Calculated properties

Calculations on slip by 1/2[1-11] on (110) in tungsten silicide (I4/mmm, No. 139) (between atomic planes 2.27 Å apart) with PBEsol on r2SCAN geometries (remark: not checked against measurements) yield an unstable stacking fault energy γ_usf with relaxation only normal to the slip plane of 2388 mJ/m².
Calculations on slip by 1/6[11-2] on (111) in indium monoantimonide (F-43m, No. 216) (in the glide set, beside an intrinsic fault, as in twinning) with PBEsol on r2SCAN geometries (remark: not checked against measurements) yield a γus (normal relaxation only, referenced to perfect crystal) of 903 mJ/m² and a total fault energy after complete slip with respect to the perfect lattice (normal relaxation only) of 36.5 mJ/m².
Calculations on slip by 1/2[1-10] on (111) in C (Fd-3m) (in the shuffle set, with 2×10²⁰ free holes per cm³) with HSE06 on r2SCAN geometries (remark: not checked against measurements) yield an unstable stacking fault energy γ_usf with in-plane relaxation also allowed of 9711 mJ/m².
Calculations on slip by 1/2[1-10] on (111) in AlAs (F-43m) (in the shuffle set, under 3% compressive strain along the plane's normal, counting the work against that constant stress) with HSE06 on r2SCAN geometries (remark: not checked against measurements) yield an unstable stacking fault energy γ_usf with in-plane relaxation also allowed of 1065 mJ/m².
Calculations on slip by [100] on (001) in platinum dialuminide (Fm-3m, No. 225) (between atomic planes 1.48 Å apart) with LDA on r2SCAN geometries (remark: not checked against measurements) yield an unstable stacking fault energy γ_usf with relaxation only normal to the slip plane of 1303 mJ/m².
With PBEsol on r2SCAN geometries, we obtain for slip by 1/3[-12-10] on (10-10) in carborundum (P63mc, No. 186) (between atomic planes 1.78 Å apart) (remark: not checked against measurements) an unstable stacking fault energy γ_usf with relaxation only normal to the slip plane of 3847 mJ/m².
Calculations on slip by 1/2[1-10] on (111) in boron nitride (F-43m, No. 216) (in the shuffle set, under 2% compressive biaxial strain in the plane) with LDA on r2SCAN geometries (remark: not checked against measurements) yield an unstable stacking fault energy γ_usf with in-plane relaxation also allowed of 6838 mJ/m².
With r2SCAN, we obtain for slip by 1/3[1-100] on (0001) in rhenium (P63/mmc, No. 194) (under 3% compressive strain along the plane's normal, counting the work against that constant stress) (remark: not checked against measurements) an unstable stacking fault energy γ_usf with relaxation only normal to the slip plane of 753 mJ/m², a position of the unstable stacking fault as a fraction of the slip vector (normal relaxation only) of 0.58, a theoretical shear strength from the maximum slope of the γ-surface slip path, with relaxation only perpendicular to the slip plane of 12.04 GPa and a generalized stacking fault energy (GSFE) at the end of the slip path, relaxed only normal to the fault plane of 219 mJ/m².
With LDA on r2SCAN geometries, we obtain for slip by 1/2[1-10] on (110) in tantalum(IV) carbide (Fm-3m, No. 225) (under 2% compressive biaxial strain in the plane) (remark: not checked against measurements) an unstable stacking fault energy γ_usf with relaxation only normal to the slip plane of 1869 mJ/m².
Calculations on slip by 1/3[-12-10] on (10-10) in zinc monosulfide (P63mc, No. 186) (between atomic planes 2.20 Å apart) with LDA on r2SCAN geometries (remark: not checked against measurements) yield an unstable stacking fault energy γ_usf with relaxation only normal to the slip plane of 980 mJ/m².
With RPBE on r2SCAN geometries, we obtain for slip by 1/2[1-11] on (110) in ruthenium monoaluminide (Pm-3m, No. 221) (remark: not checked against measurements) an unstable stacking fault energy γ_usf with relaxation only normal to the slip plane of 998 mJ/m² and a generalized stacking fault energy (GSFE) at the end of the slip path, relaxed only normal to the fault plane of 649 mJ/m².
With PBEsol on r2SCAN geometries, we obtain for slip by 1/2[1-11] on (110) in vanadium metal (Im-3m, No. 229) (under 3% compressive strain along the plane's normal, counting the work against that constant stress) (remark: not checked against measurements) an unstable stacking fault energy γ_usf with relaxation only normal to the slip plane of 840 mJ/m².